DFT results

Q: What does r2SCAN+rVV10 give for an Al(100) (Fm3̄m)/Mo₃B₂(100) (P4/mbm) junction?
A: The work of separation is 3.91 J/m², the shortest distance across is 2.19 Å and the contact potential is -0.336 eV.

Q: What does r2SCAN+rVV10 give for Im-3m W(111) on P-4m2 AlGaAs2(100) [zincblende (110)], fit 4 (remark: this method failed a lab check: work of separation)?
A: The work of separation is 2.97 J/m².

Task: estimate the r2SCAN+rVV10 result for a SiSe₂(010) (Ibam)/BaSnO₃(100) (Pm3̄m) junction.
Answer: work of separation 0.379 J/m², shortest distance across 2.99 Å and interface dipole -1.23 eV

Task: estimate the r2SCAN+rVV10 result for a BN(0001) (P6₃/mmc)/RbHoO₂(0001) (R3̄m) junction.
Answer: work of separation 0.199 J/m², shortest distance across 3.60 Å and interface dipole 0.329 eV

Task: estimate the r2SCAN+rVV10 result for a Na₂HgO₂(110) (I4/mmm)/GaAs(110) (F4̄3m) junction.
Answer: work of separation 0.615 J/m², shortest distance across 1.92 Å and interface dipole -2.25 eV

Q: What does r2SCAN+rVV10 give for a Pt₂Ge(101̄0) (P6̄2m)/PtO₂(100) (Pnnm) junction (remark: this method failed a lab check: work of separation)?
A: The work of separation is 2.74 J/m².

Q: What does r2SCAN+rVV10 give for Fm-3m Ag(111) on Fm-3m ZrO2(110), fit 2 (remark: this method failed a lab check: work of separation)?
A: The work of separation is 0.964 J/m².

Task: estimate the r2SCAN+rVV10 result for a Nb(110) (Im3̄m)/BaSiN₂(010) (Cmce) junction (remark: this method failed a lab check: work of separation).
Answer: work of separation 0.653 J/m²

Task: estimate the r2SCAN+rVV10 result for a Zr₃Al₃C₅(0001) (P6₃/mmc)/MgSiAs₂(100) (I4̄2d) junction (remark: this method failed a lab check: work of separation).
Answer: work of separation 1.89 J/m²

Q: What does r2SCAN+rVV10 give for Fm-3m Pd(111) on P-3m1 CaMg2N2(0001) (remark: this method failed a lab check: work of separation)?
A: The work of separation is 1.79 J/m².

Q: What does r2SCAN+rVV10 give for NiAl(110) bonded to Ti-terminated Ti₂SC(0001)?
A: The work of separation is 3.98 J/m², the work of adhesion (at most twice the metal's surface energy) is 3.98 J/m², the contact angle is 6.99 degrees and the spacing is 2.31 Å.

Task: estimate the r2SCAN+rVV10 result for a CaPtO₃(010) (Cmcm)/MgF₂(100) (P4₂/mnm) junction.
Answer: work of separation 1.28 J/m², shortest distance across 1.95 Å and interface dipole -2.76 eV